Q: What does RPBE on r2SCAN geometries give for tin diffusing by the vacancy mechanism in nickel monoaluminide (NiAl) (Pm-3m) (replacing aluminum, with an aluminum-site vacancy as its partner) (remark: not checked against measurements; an upper bound; activation energies built on it missed their lab check)?
A: The activation energy for migration in three dimensions is 1.97 eV and the highest saddle-point energy for solute jumps, relative to the most stable solute–vacancy pair is 1.40 eV.

Task: estimate the RPBE on r2SCAN geometries result for Ni migration by the vacancy mechanism in TaN (P-6m2) (on Ta's site, paired with a vacancy of Ta) (remark: not checked against measurements; a lower path may be missing; activation energies built on it missed their lab check).
Answer: Em in the (001) plane 2.78 eV, Em (3D), upper bound 3.72 eV and highest saddle-point energy for solute jumps, relative to the most stable solute–vacancy pair 1.39 eV

Q: What does PBEsol give for silicon-on-molybdenum-site plus molybdenum monovacancy pair in pentamolybdenum trisilicide (Mo5Si3) (I4/mcm) (remark: the same calculation in r2SCAN missed its lab check on diffusion in compounds)?
A: The migration energy Em (∥ c) is 2.38 eV, the defect formation energy plus migration barrier along the c axis, stoichiometric crystal at 300 °C is 5.12 eV and the diffusion barrier along [001] with the lowest metastable state along the pathway as the energy zero is 1.96 eV.

Task: estimate the DD-PBE0 result for diffusion of the Al vacancy along the (10-14) twin boundary in corundum Al2O3 (charge -3) (remark: not checked against measurements; no finite-size charge correction; the two grains differ in potential).
Answer: activation energy for migration along [-12-10] 1.77 eV, activation energy for migration along [-2021] 2.18 eV and minimum migration barrier over directions, relative to the bulk value -0.47 eV

Task: estimate the HSE06 on r2SCAN geometries result for copper diffusing by the vacancy mechanism in iridium oxide (IrO2) (P42/mnm) (replacing iridium, with an iridium-site vacancy as its partner) (remark: not checked against measurements; a structure wasn't relaxed in its final electronic state; a hybrid on so coarse a k-mesh is unreliable in a metal; activation energies built on it missed their lab check).
Answer: Em along [001] 4.94 eV

Task: estimate the RPBE result for silicon-on-nickel-site plus nickel monovacancy pair in nickel monosilicide (NiSi) (Pnma) (remark: the same calculation in r2SCAN missed its lab check on diffusion in compounds; a lower path may exist).
Answer: Em (∥ a) 2.10 eV, activation energy for diffusion along a (formation + migration), stoichiometric crystal at 300 °C 5.26 eV, a-direction migration barrier Em (reference: lowest metastable intermediate on the path) 2.00 eV, migration barrier along b 1.82 eV, b-axis diffusion activation energy, E_f + Em, stoichiometric crystal at 300 °C 4.98 eV and migration barrier along the b axis relative to the lowest metastable state on the path 1.72 eV

Q: What does r²SCAN give for the Si adatom on Si-terminated CrB-type ZrSi(010) (ideal cut, lowest-energy termination) (remark: this method missed its lab check on pure metals' adatoms)?
A: The Em (∥ [001]) is 1.00 eV, the activation energy Q for [001] diffusion, formation plus migration, at exact stoichiometry and 300 °C is 1.57 eV, the hopping barrier across [001] is 1.00 eV and the diffusion activation energy normal to [001], including the defect formation energy, for the stoichiometric crystal at 300 °C is 1.57 eV.

Task: estimate the RPBE result for V_Ir migration along the CsCl-type IrAl Σ3(111)[1-10] STGB (remark: not checked against measurements).
Answer: activation energy for migration along [1-10] 1.76 eV, activation energy for migration along [11-2] 1.76 eV, minimum migration barrier over directions, relative to the bulk value -2.48 eV and migration barrier in the easiest direction minus the bulk's, plus the segregation energy -1.40 eV

Q: What does RPBE give for diffusion of the Al self-interstitial along the (211) twin boundary in θ-CuAl2 (remark: not checked against measurements; the defect's lowest form includes an antisite, and might come apart; may depend on the cell's width)?
A: The activation energy for migration along [01-1] is 0.97 eV, the in-plane diffusion barrier normal to [01-1] is 0.97 eV, the minimum migration barrier over directions, relative to the bulk value is 0.25 eV and the migration barrier in the easiest direction minus the bulk's, plus the segregation energy is -0.34 eV.

Q: What does HSE06 give for B_i migration in rhombohedral lanthanum aluminate (R-3c) (path: the lowest for long-range travel within one plane, charge +3) (remark: not checked against measurements)?
A: The E_mig is 1.67 eV.

Task: estimate the HSE06 result for Sb migration by the interstitial mechanism in β-Si3N4 (P63/m) (path: the lowest for long-range travel along one line, charge +1) (remark: not checked against measurements).
Answer: E_mig 0.09 eV, migration volume (positive if pressure raises the barrier) -0.1 Å^3, strain derivative of the migration barrier for biaxial strain in the (001) plane (tensile positive) -12 meV/% and strain sensitivity of the diffusion (migration) barrier, ∂Em/∂ε, uniaxial stress along [100], tension positive -3 meV/%

Task: estimate the optB86b-vdW on r2SCAN geometries result for Cu_i migration in titanium nitride (TiN) (Fm-3m) (remark: not checked against measurements).
Answer: activation energy for migration in three dimensions 1.18 eV and solution energy at the highest saddle point, relative to bulk Cu 8.81 eV

Q: What does RPBE on r2SCAN geometries give for gallium diffusing by the vacancy mechanism in scandium trialuminide (Al3Sc) (Pm-3m) (replacing aluminum, with an aluminum-site vacancy as its partner) (remark: not checked against measurements; activation energies built on it missed their lab check)?
A: The activation energy for migration in three dimensions is 0.98 eV and the highest saddle-point energy for solute jumps, relative to the most stable solute–vacancy pair is 0.74 eV.

Q: What does RPBE give for diffusion of the Al vacancy along the metastable form of the coincidence interface of IrAl(110) with O-terminated α-quartz SiO2(0001) (matched at 10:6 surface cells, rotated by 0°, SiO2 strained by 1.4% and -0.6%) (remark: the same calculation in r2SCAN missed its lab check; an idealized interface; the clean interface may be only metastable)?
A: The activation energy for migration along [001] is 2.95 eV, the activation energy for migration along [1-10] is 2.77 eV, the minimum migration barrier over directions, relative to the bulk value is 0.55 eV and the migration barrier in the easiest direction minus the bulk's, plus the segregation energy is 1.32 eV.

Q: What does r²SCAN give for sodium diffusing by the vacancy mechanism in hafnium nitride (HfN) (Fm-3m) (replacing hafnium, with a hafnium-site vacancy as its partner) (remark: not checked against measurements; activation energies built on it missed their lab check)?
A: The activation energy for migration in three dimensions is 4.16 eV and the highest saddle-point energy for solute jumps, relative to the most stable solute–vacancy pair is 2.58 eV.

Q: What does PBEsol give for Ag migration by the vacancy mechanism in Al (Fm-3m) (path: the lowest for long-range travel, on Al's site, paired with a vacancy of Al)?
A: The E_mig is 0.59 eV.

Task: estimate the PBEsol result for C_i migration in polar orthorhombic hafnium oxide (Pca21) (path: the lowest for long-range travel along one line, charge -2) (remark: not checked against measurements).
Answer: E_mig 1.04 eV

Task: estimate the HSE06 result for Co migration by the interstitial mechanism in 4H-SiC (P63mc) (path: the lowest for long-range travel within one plane, charge 0) (remark: not checked against measurements).
Answer: E_mig 1.82 eV and migration volume (positive if pressure raises the barrier) 5.1 Å^3

Q: What does RPBE give for paired Ni and Al vacancies in Ni5Al3 (Cmmm) (with b the longer of the a and b axes) (remark: the same calculation in r2SCAN missed its lab check on diffusion in compounds; a lower path may exist)?
A: The migration energy Em (∥ c) is 1.01 eV, the defect formation energy plus migration barrier along the c axis, stoichiometric crystal at 300 °C is 3.28 eV and the diffusion barrier along [001] with the lowest metastable state along the pathway as the energy zero is 0.90 eV.

Q: What does optB86b-vdW on r2SCAN geometries give for silicon diffusing by the vacancy mechanism in niobium nitride (NbN) (P-6m2) (replacing niobium, with a niobium-site vacancy as its partner) (remark: not checked against measurements; activation energies built on it missed their lab check)?
A: The Em in the (001) plane is 3.33 eV, the Em (3D), upper bound is 3.87 eV and the highest saddle-point energy for solute jumps, relative to the most stable solute–vacancy pair is 3.33 eV.

Q: What does r²SCAN give for diffusion of the Si vacancy along the metastable form of the coincidence interface of C54 TiSi2(001) with N-terminated wurtzite AlN(000-1) (surface unit cell ratio 4:9, rotation angle 0.1°, AlN strain 2.5% and 1.9%, axis convention a < b < c) (remark: this method missed its lab check; an idealized interface; may depend on the cell's width; the clean interface may be only metastable)?
A: The activation energy for migration along [110] is 2.12 eV, the in-plane diffusion barrier normal to [110] is 2.12 eV, the minimum migration barrier over directions, relative to the bulk value is 1.73 eV and the migration barrier in the easiest direction minus the bulk's, plus the segregation energy is -0.81 eV.

Q: What does r²SCAN give for Cu_i migration in pentatitanium trisilicide (Ti5Si3) (P63/mcm) (remark: not checked against measurements)?
A: The Em along [001] is 0.15 eV, the activation energy for migration in three dimensions is 2.70 eV and the solution energy at the highest saddle point, relative to bulk Cu is 1.54 eV.

Task: estimate the PBEsol result for diffusion of the Si vacancy along the coincidence interface of tetragonal WSi2(110) with Ti-terminated TiN(111) (domain-matched at 4:9 surface unit cells, 0.2° twist, TiN carrying strains of 1.2% and 0.4%) (remark: the same calculation in r2SCAN missed its lab check; an idealized interface).
Answer: activation energy for migration along [-111] 1.70 eV, in-plane diffusion barrier normal to [-111] 1.70 eV, minimum migration barrier over directions, relative to the bulk value 1.03 eV and migration barrier in the easiest direction minus the bulk's, plus the segregation energy 0.07 eV

Task: estimate the RPBE result for diffusion of the Si self-interstitial in bulk CoSi2 (remark: the same calculation in r2SCAN missed its lab check; the defect's lowest form includes an antisite, and might come apart).
Answer: E_mig 2.61 eV

Q: What does r²SCAN give for Br_i migration in zinc-blende SiGe (F-43m) (an ordered alloy, path: the lowest for long-range travel, charge -1) (remark: not checked against measurements)?
A: The E_mig is 1.35 eV.

Task: estimate the PBEsol result for the Cu adatom on Al-terminated C2/m CuAl(11-1) (top atoms shifted to the lowest form found in the cut's own cell, cell with β = 125°) (remark: the same calculation in r2SCAN missed its lab check on pure metals' adatoms; another, rearranged cut of this plane is lower; this form of the face wouldn't be stable in equilibrium).
Answer: Em (∥ [1-10]) 1.02 eV, activation energy Q for [1-10] diffusion, formation plus migration, at exact stoichiometry and 300 °C 1.44 eV, hopping barrier across [1-10] 1.14 eV and diffusion activation energy normal to [1-10], including the defect formation energy, for the stoichiometric crystal at 300 °C 1.56 eV

Task: estimate the DD-r2SCAN result for As migration by the interstitial mechanism in diamond cubic Si (Fd-3m) (path: the lowest for long-range travel, charge -1).
Answer: E_mig 0.62 eV

Q: What does PBEsol give for nickel-on-silicon-site plus silicon monovacancy pair in nickel disilicide (NiSi2) (Fm-3m) (remark: the same calculation in r2SCAN missed its lab check on diffusion in compounds)?
A: The E_mig is 1.54 eV and the activation energy for migration, measured from the lowest-lying metastable configuration on the path is 1.32 eV.

Q: What does PBEsol give for migration of the Al_Zn–V_Zn pair in wurtzite zinc oxide (path: the lowest for long-range travel within one plane, charge -1) (remark: not checked against measurements)?
A: The E_mig is 1.69 eV.

Task: estimate the PBEsol result for tungsten vacancy (V_W) diffusion in body-centered cubic tungsten (path: a nearest-neighbour hop).
Answer: E_mig 1.76 eV

Q: What does PBEsol on r2SCAN geometries give for molybdenum diffusing by the vacancy mechanism in RuTi (Pm-3m) (replacing titanium, with a titanium-site vacancy as its partner) (remark: not checked against measurements; activation energies built on it missed their lab check)?
A: The activation energy for migration in three dimensions is 3.26 eV and the highest saddle-point energy for solute jumps, relative to the most stable solute–vacancy pair is 3.26 eV.

Q: What does r²SCAN give for aluminum diffusing by the vacancy mechanism in dititanium nitride (Ti2N) (P42/mnm) (replacing titanium, with a titanium-site vacancy as its partner) (remark: not checked against measurements; activation energies built on it missed their lab check)?
A: The activation energy for migration in three dimensions is 2.42 eV and the highest saddle-point energy for solute jumps, relative to the most stable solute–vacancy pair is 0.97 eV.